Simulation summary

r²SCAN predicts that HfZrCoIr [F-43m] has a unscreened plasma energy of free electrons of 4.06 eV, a lowest plasmon of 14.98 eV, a sunlight absorbed by an opaque piece of 49 %, a daylight through a 10 nm film of 29 % and a mean interband ε2 from 800 to 2500 nm of 29.